Calculated properties

Cd4SSeTe2 in C2/m, No. 12 by PET-OMat-S (machine-learned potential) → shear modulus (Hill average) 22.23 GPa, Young's modulus (Hill average) 58.38 GPa, Poisson's ratio (Hill average) 0.313, longitudinal speed of sound in a polycrystal 3.509 km/s, transverse speed of sound in a polycrystal 1.831 km/s, elastic Debye temperature 207.1 K
Ga2ZnEu in Cmcm, No. 63 by MACE-MPA-0 (machine-learned potential) → shear modulus (Hill average) 25.00 GPa, Young's modulus (Hill average) 63.91 GPa, Poisson's ratio (Hill average) 0.278, longitudinal speed of sound in a polycrystal 3.361 km/s, transverse speed of sound in a polycrystal 1.863 km/s, elastic Debye temperature 225.5 K
CTe2 in Ibam, No. 72 by rVV10 → shear modulus (Hill average) 5.55 GPa, Young's modulus (Hill average) 14.06 GPa, Poisson's ratio (Hill average) 0.268
Ni2Mn in P21/m, No. 11 by SevenNet-0 (machine-learned potential) → shear modulus (Hill average) 50.79 GPa, Young's modulus (Hill average) 138.2 GPa, Poisson's ratio (Hill average) 0.361, longitudinal speed of sound in a polycrystal 5.266 km/s, transverse speed of sound in a polycrystal 2.457 km/s, elastic Debye temperature 366.6 K
AgNi4 in I4/m, No. 87 by SevenNet-l3i5 (machine-learned potential) → shear modulus (Hill average) 58.82 GPa, Young's modulus (Hill average) 159.4 GPa, elastic constant C11 257.3 GPa, elastic constant C12 135.9 GPa, elastic constant C13 160.9 GPa, elastic constant C33 224.2 GPa
Al2Ca2Se5 in P-3m1, No. 164 by PET-MAD-S 1.6+D3(BJ) (machine-learned potential) → shear modulus (Hill average) 21.09 GPa, Young's modulus (Hill average) 53.54 GPa, elastic constant C11 83.24 GPa, elastic constant C12 29.79 GPa, elastic constant C13 18.58 GPa, elastic constant C33 56.76 GPa
Mg2Zn4SSe5 in Cm by PET-MAD-S 1.6 (machine-learned potential) → shear modulus (Hill average) 25.81 GPa, Young's modulus (Hill average) 67.42 GPa, Poisson's ratio (Hill average) 0.306, longitudinal speed of sound in a polycrystal 4.595 km/s, transverse speed of sound in a polycrystal 2.428 km/s, elastic Debye temperature 282.9 K
PdNi2Ta in Pmmn, No. 59 by PET-OMat-S (machine-learned potential) → shear modulus (Hill average) 74.48 GPa, Young's modulus (Hill average) 200.8 GPa, Poisson's ratio (Hill average) 0.348, longitudinal speed of sound in a polycrystal 5.051 km/s, transverse speed of sound in a polycrystal 2.439 km/s, elastic Debye temperature 343.5 K